Calculated properties

| Formula | Case | Method | avg. d(Au–N_amine) [Å] | Number of hydrogen bonds donated to outer-sphere water molecules | no. of H-bonds accepted from outer H₂O |
|---|---|---|---|---|---|
| [Au(C2H8N2)2]³⁺ dissolved in water | square planar, singlet, ligand bound by 4 amine N; ligand, in any protonation state: ethylenediamine | B3LYP-D4/C-PCM with 12 explicit outer waters | 2.059 | 8 | 0.00 |